Crystal & Case & Functional & Remark & Result \\
\hline
clean Ir(111) & band of the Si-H stretch of SiH bonded to three Ir (one mode per cell) at the reacting site after the step SiH3* → SiH2* + H* (earlier: SiH4 dissociates at its bond to H), cell covering 1.0 square nanometres & rev-vdW-DF2 & such values missed their lab check in r2SCAN+rVV10; one H had left the Si atom beforehand, which the equation doesn't show; the product may have lower forms & harmonic wavenumber 2145 cm-1 \\
(101) surface of α-cristobalite SiO2 with 4.9 Q³ silanols/nm² & band of the antisymmetric C-H stretch of CH3 bonded to Si (6 modes per cell) at the reacting site before the step O-SiMe3* + [AlMe2(OiPr)]2 → O-Al2Me3(OiPr)2* + SiMe4 (earlier: SiMe3(NMe2) binds at O-H and loses NMe2 as HNMe2), cell covering 1.6 square nanometres & DFT (PBEsol) & such values missed their lab check in r2SCAN+rVV10 & harmonic wavenumber (intensity-weighted mean) 3036 cm-1 \\
H-terminated Si(001)-(2×1) & band of the rock of SiH2 bonded to two Si (one mode per cell) at the reacting site before the step H* + H* → H2(g) (with both atoms from the first of two neighbouring top atoms that aren't dimerised (SiH-H and SiH-H); each site atom also has an outer H), cell covering 2.4 square nanometres & rev-vdW-DF2 & less sure, as it couples to atoms that were held & harmonic wavenumber 368 cm-1 \\
β-Si3N4(0001) with 6.0 NH2 and 6.0 NH per nm² & band of the Si-N stretch of NH2 bonded to Ru and Si (mixed with the motion of the slab's own bonds; one mode per cell) at the reacting site after the step Ru(dmbd)(CO)3 → Ru(dmbd)(CO)2* + CO (dmbd = 2,3-dimethylbutadiene), 1.5 nm² cell & rev-vdW-DF2 & such values missed their lab check in r2SCAN+rVV10; the product may have lower forms & harmonic wavenumber 733 cm-1 \\
HfO2(-111) (monoclinic, hydroxylated, terminal OH 2.3/nm², bridging OH 2.3/nm²) & band of the Hf-F stretch of F bonded to Hf and Mo (mixed with the skeletal bend at Mo bonded to five F and two O; Hf-O stretch of OH bonded to two Hf; the lower in wavenumber of 2 such; one mode per cell) at the reacting site before the step O-MoF5* + H2O → O-MoF4(OH)* + HF (earlier: MoF6 binds at O-H and loses F as HF), cell covering 1.3 square nanometres & r2SCAN+rVV10 & such values missed their lab check in r2SCAN+rVV10; other bonds also changed, which the equation doesn't show; less sure, as it couples to atoms that were held & harmonic wavenumber 416 cm-1; harmonic wavenumber with D in place of H 417 cm-1 \\
InGaZnO4 (amorphous, surface OH: 6.9 nm⁻²) & band of the O-H stretch of OH bonded to Ga (one mode per cell) at the reacting site before the step O-H* + O-SiMe2(NMe2)* → (O)2SiMe2* + HNMe2 (earlier: SiMe2(NMe2)2 binds at O-H and loses NMe2 as HNMe2), cell covering 1.2 square nanometres & r2SCAN+rVV10 & such values missed their lab check in r2SCAN+rVV10; one small patch, and a learned potential made the glass & harmonic wavenumber 3785 cm-1; anharmonic wavenumber (Morse estimate) 3598 cm-1; harmonic wavenumber with D in place of H 2755 cm-1 \\
beta-carborundum & boron–boron defect pair (BSi–BSi), 3C polytype, charge 0, Cs symmetry, local vibrational mode: the 3rd highest of 4, mostly of atoms other than the defect's B and B, in a phonon gap & HSE06 at r2SCAN's lattice & its lab check passed, but had no case like this & harmonic wavenumber 690 cm-1 \\
Ru(0001) with 0.25 ML of O in hcp hollows, (2×2) & band of the symmetric Ti-O stretch of O bonded to three Ru and Ti (mixed with the Ru-O stretch of O bonded to three Ru and Ti; one mode per cell) at the reacting site after the step Ti(NMe2)4 → Ti(NMe2)3* + NMe2*, cell covering 1.0 square nanometres & rev-vdW-DF2 & such values missed their lab check in r2SCAN+rVV10; the product may have lower forms & harmonic wavenumber 581 cm-1 \\
clean Mo(110) & band of the C-H stretch of CH3 bonded to Al and Mo (the lower in wavenumber of 2 such; one mode per cell) at the reacting site after the step AlHMe2 → AlMe2* + H*, cell covering 1.1 square nanometres & r2SCAN+rVV10 & such values missed their lab check in r2SCAN+rVV10; the product may have lower forms & harmonic wavenumber 2716 cm-1; anharmonic wavenumber (Morse estimate) 2584 cm-1; harmonic wavenumber with D in place of H 1980 cm-1 \\
α-Al2O3(0001) (hydroxylated, bridging OH: 15.3 nm⁻²) & band of the bend of OH bonded to two Al and Ru (the 3rd highest in wavenumber of 3 such; 2 modes per cell) at the reacting site after the step O-H* + Ru(EtCp)2 → O-Ru(EtCp)* + EtCpH, cell covering 1.4 square nanometres & DFT (PBEsol) & such values missed their lab check in r2SCAN+rVV10; the product may have lower forms & harmonic wavenumber (intensity-weighted mean) 851 cm-1 \\